Calculated properties

Calculations on CsSrCl3 [P4/mbm, no. 127] with HSEsol yield a volume of 34.4 Å³/atom. With HSE06, we obtain for AgInZrTe3(010) surface [P2_1/m, no. 11] (4.1 Å film) a theoretical band gap of 1.63 eV.